With r2SCAN+rVV10, we obtain for a stack of two Bi2Se2S monolayers a normal stiffness of 39.8 GPa/nm, a shear stiffness of 16.6 GPa/nm and a gap between the layers' outermost nuclei of 2.857 Å.
Calculations on a stack of two Bi2Se3 monolayers with r2SCAN+rVV10 yield a normal stiffness of 39.1 GPa/nm, a shear stiffness of 17.7 GPa/nm and a gap between the layers' outermost nuclei of 2.809 Å.
Calculations on bilayer SrCl2(H2O)2 with r2SCAN+rVV10 (remark: this method failed a lab check: normal stiffness) yield a normal stiffness of 94.8 GPa/nm.
Calculations on a stack of two VS2Cl2 monolayers with r2SCAN+rVV10 yield a normal stiffness of 46.4 GPa/nm, a shear stiffness of 10.3 GPa/nm and a gap between the layers' outermost nuclei of 2.353 Å.
Calculations on a stack of two MnBi2Te4 monolayers with r2SCAN+rVV10 yield a normal stiffness of 30.5 GPa/nm, a shear stiffness of 14.8 GPa/nm and a gap between the layers' outermost nuclei of 3.071 Å.
Calculations on a stack of two MoCu2Se4 monolayers with r2SCAN+rVV10 yield a normal stiffness of 56.4 GPa/nm, a shear stiffness of 22.9 GPa/nm and a gap between the layers' outermost nuclei of 2.569 Å.
With r2SCAN+rVV10, we obtain for bilayer CrCl3 (group 12) (remark: this method failed a lab check: normal stiffness) a normal stiffness of 49.3 GPa/nm.
Calculations on a stack of two AuBr monolayers with r2SCAN+rVV10 (remark: this method failed a lab check: normal stiffness) yield a normal stiffness of 37.3 GPa/nm.